{"compound": "amorphous InGaZnO4 of low density (5.53 g/cm³)", "system": "O atom (bonded to 2 In and 1 Ga; 3.48 Å from the defect) at interstitial H (charge -1; as a hydroxyl; nearest metals Zn at 2.3 Å, Zn at 2.4 Å, Ga at 3.0 Å, In at 3.0 Å and Zn at 3.0 Å)", "method": "HSE06 on r²SCAN geometries", "remark": "such values missed their lab check; a learned potential made the glass; metals trap two of the electrons, and in HSE06 such forms are almost never as stable as charge +1; includes a lasting rearrangement of the glass", "¹⁷O quadrupole coupling constant (C_Q) [MHz]": 5.50}